LiSr3SbO6 in R-3c by GW (G0W0@r2SCAN) -> calculated minimum direct energy gap 6.21 eV, renormalisation factor Z at the valence-band maximum 0.78, renormalisation factor Z at the conduction-band minimum 0.85, calculated band gap with SOC 5.86 eV, calculated spin-orbit-corrected direct band-gap energy 6.21 eV
K2HgGeBr6 in R3 by r2SCAN+rVV10 -> calculated minimum direct energy gap 1.61 eV, calculated band gap with SOC 0.85 eV
Ba3Ta2S8 in P2/m by HSE06 hybrid DFT -> calculated minimum direct energy gap 1.56 eV, calculated band gap with SOC 1.35 eV, calculated spin-orbit-corrected direct band-gap energy 1.55 eV
Cs4SrSn3Te9 in R3 by r2SCAN+rVV10 -> calculated minimum direct energy gap 1.54 eV, calculated band gap with SOC 1.40 eV
BaSn2P2 in P42mc by HSE06 hybrid DFT -> calculated minimum direct energy gap 1.57 eV, calculated band gap with SOC 1.37 eV, calculated spin-orbit-corrected direct band-gap energy 1.57 eV
ZnMnWO6 in P42nm by HSE06 hybrid DFT -> calculated minimum direct energy gap 2.52 eV, calculated band gap with SOC 2.52 eV
CsSrSmCl6 in P-31c by HSE06 hybrid DFT (remark: 4f levels left out) -> calculated minimum direct energy gap 6.82 eV
C9H9ClO in Fdd2 by r2SCAN+rVV10 -> calculated minimum direct energy gap 3.14 eV